First-principles data

Calculations on SnPI in Cm (+2.25% shear strain between [010] and [001]) with LDA yield a calculated lowest direct bandgap of 0.475 eV.
Calculations on TaMoN in R3m with PET-OMAD-S (machine-learned potential) yield a lowest zone-center optical phonon frequency (negative if imaginary) of 134.9 cm^-1.